Simulation summary

1. TaNbP2O10 (space group P4mm, #99): DFT-PBE volume 12.4 Å³ per atom
2. BST50 (BaSrTi2O6) (space group Amm2, #38), Ni incorporated on the Ti sublattice (Ni_Ti), 1 in 8: DFT-r2SCAN lattice constant a 3.931 angstrom, lattice parameter b 7.897 angstrom, unit-cell parameter c 7.903 angstrom, mean dopant–neighbour distance over the 6 closest atoms 1.928 angstrom, change in cell volume per atom -1.490 %
3. WVS4 (space group P-6m2, #187), neutral vanadium self-interstitial, 24-atom cell, from the pure elements: DFT (LDA) (remark: doubtful: it includes the strain energy of another functional's geometry) energy of formation -1.18 eV
4. tantalum arsenide (TaAs) (space group I41md, #109): r2SCAN+D3(BJ) bulk modulus K 194 GPa
5. Co3Pd4(100) (space group C2/m, #12), 15.7 Å film: DFT-PBEsol magnetic moment per atom 1.01 μB per atom
6. barium tellurite (BaTeO3) (space group P21/m, #11), (001) facet, 6.8 Å film: DFT-PBEsol VBM depth below vacuum 5.16 eV
7. TiSi2TaC4 (space group P3m1): DFT-PBEsol (remark: doubtful: the average over energy may be far from the value at the Fermi level itself, and can even change the other way) density of electronic states g(E) within roughly 0.4 eV on either side of the Fermi level 0.227 states/eV per atom
8. hexagonal Li3P (space group P63/mmc), Si substituting for P, 1 in 6: DFT-PBE (remark: doubtful) energy of substitution 2.63 eV